- Hf4N4At3Br (#42): r²SCAN+D3(BJ) density 8.455 g/cm^3, average nearest-neighbour interatomic distance 2.404 angstrom, lattice parameter a 7.404 angstrom, lattice constant b 8.191 angstrom, cell parameter along the c axis 19.17 angstrom, avg. distance from At to its 2 NNs 3.025 angstrom
- Zn3HgS3Se (#6): DFT (PBEsol) hole effective mass (harmonic mean over directions) 0.254 m0, shear modulus (VRH average) 26.44 GPa, Young's modulus E in the Hill approximation 70.28 GPa, highest zone-center phonon frequency of the computed cell 313.0 1/cm, VRH Poisson's ratio 0.329, speed of sound (longitudinal, polycrystalline) 4.321 km s⁻¹
- Sr2Ga2Si2PN5 (#1), using the Sr2Al2Si2PN5 cell parameters: r2SCAN meta-GGA calculated energy band gap 2.99 eV
- HfPd (#51): DFT (PBEsol) density of states N(E) averaged over approximately E_F ± 0.2 eV 0.981 states/eV per atom, average Fermi velocity 3.974 10⁵ m/s, Drude plasma energy ħω_p averaged over directions 5.419 eV, product of resistivity and electron mean free path, averaged over directions 7.888 10⁻¹⁶ Ω m²
- Na4SiCN4 (#12): DFT (PBEsol) V/N 14.2 Å3/atom
- Ta2GaSi (R3m): AM05 (remark: doubtful: it includes the strain energy of another functional's geometry) ΔH_f 0.00 eV per atom
- Rb2VCl3F (#71), [001] axis strained uniaxially by +1.6%: r²SCAN+D3(BJ) (remark: not the ground state) maximum site-projected spin moment 2.395 Bohr magnetons, strain energy 1.062 meV per atom, uniaxial stress (+ tensile, − compressive) 0.834 GPa
- Ag2InAlTe2Se2 (#1): r2SCAN meta-GGA V/N 29.2 Å3/atom
- BaAg2TiF8 (#10), -1.5% isotropic strain within the (100) plane: DFT (PBEsol) strain energy 1.704 meV per atom, half-trace of the in-plane stress tensor (compression negative) -1.210 GPa
- AlGa3GeAs2Se (#8): MACE-MPA-0+D3(BJ) (machine-learned potential) shear modulus (VRH average) 27.57 GPa, Young's modulus E in the Hill approximation 72.60 GPa, highest zone-center phonon frequency of the computed cell 333.3 1/cm, ΔE_mix vs. I-42m Ga4GeAs2Se and I-42m Al4GeAs2Se -2.678 meV per atom, VRH Poisson's ratio 0.316, speed of sound (longitudinal, polycrystalline) 4.617 km s⁻¹
- AcCuF6 (C2/m): r²SCAN+rVV10 magnetic moment 0.00 μB per atom
- Ga2BP3 (#36), [010] axis strained uniaxially by +1.5%: DFT (PBEsol) lowest zone-centre optic mode frequency (negative when imaginary) 93.83 1/cm
- BaZrTe3 (Cmmm): MACE-MPA-0 (machine-learned potential) lowest zone-centre optic mode frequency (negative when imaginary) -30.74 1/cm
- In4AlP3Sb2 (#44): PET-OMat-S (machine-learned potential) (remark: without LO-TO splitting) ω_max(Γ) 348 1/cm
- Rb3Ag3Sb2 (#166): r2SCAN meta-GGA (remark: without LO-TO splitting) ω_max(Γ) 197 1/cm
- VMoSe4 (#187): PBEsol+SOC magnetic moment 0.14 μB per atom
- SrPt3In2 (P6/mmm), on the lattice of SrPt3Al2: DFT (PBEsol) (remark: doubtful) density of states N(E) averaged over approximately E_F ± 0.2 eV 0.279 states/eV per atom
- Hg3Zn3S5Se (#156): PET-OMAD-S (machine-learned potential) V/N 22.6 Å3/atom
- RbKO (#131): PET-OMAD-S+D3(BJ) (machine-learned potential) bulk modulus K 31 GPa
- monoclinic copper germanium sulphide, -0.75% isotropic strain within the (001) plane: r2SCAN meta-GGA distance from germanium to the furthest atom in its first coordination sphere 2.355 angstrom, ε_⊥ (normal to the (001) plane) 0.516 %
- CsCl-type PdAl, +2.25% [110]/[001] shear strain: HSE06 hybrid DFT lowest zone-centre optic mode frequency (negative when imaginary) 214.7 1/cm
- ZrTeS4 (#12): r²SCAN+D3(BJ) (remark: doubtful) effective mass of electrons 0.27 m0
- cadmium(II) selenide (#225), +2% isotropic strain within the (001) plane: DFT (PBEsol) density 6.949 g/cm^3, average nearest-neighbour interatomic distance 2.776 angstrom, shortest Cd nearest-neighbour distance 2.776 angstrom, distance from cadmium to the furthest atom in its first coordination sphere 2.870 angstrom, ε_⊥ (normal to the (001) plane) -1.340 % [experimental value: unstrained CdSe (cadmoselite, hexagonal, P63mc): density = 5.673 g/cm³ (298 K, X-ray cell volume)]
- Cu3PtCd8 (#221): DFT (PBEsol) calculated energy band gap 0.00 eV
- LaAuZnSb2 (#156): HSE06 hybrid DFT calculated energy band gap 0.20 eV
- Fr2MoOI5 (#107): HLE17 (remark: not the ground state; doubtful) hole effective mass (harmonic mean over directions) 1.333 m0
- silver indium diselenide (#12): HSE06 hybrid DFT density 5.655 g/cm^3, average nearest-neighbour interatomic distance 2.544 angstrom, avg. distance from In to its 6 NNs 2.753 angstrom [experimental value: AgInSe2 (chalcopyrite, I-42d): density = 5.81 g/cm³ (X-ray)]
- GaAl2As3 (#119), [001] axis strained uniaxially by +1%: PET-MAD-S 1.6 (machine-learned potential) V/N 23.0 Å3/atom
- Na4Be4As3P (#44): PET-MAD-S 1.6+D3(BJ) (machine-learned potential) V/N 17.7 Å3/atom
- Co2NiAl3 (#123): HSE06 hybrid DFT density of states N(E) averaged over approximately E_F ± 0.2 eV 0.217 states/eV per atom
- CaRh3SnGe (#187): SevenNet-0 (machine-learned potential) highest zone-center phonon frequency of the computed cell 282.9 1/cm
- Ni2SnO4 (Fd-3m), on the lattice of Ni2GeO4: r2SCAN meta-GGA maximum site-projected spin moment 1.644 Bohr magnetons